DFT results

Calculations on Al1 Cu4 Zr1 (F-43m) with r²SCAN yield a DOS near E_F (about ±0.4 eV) of 0.535 states/eV per atom.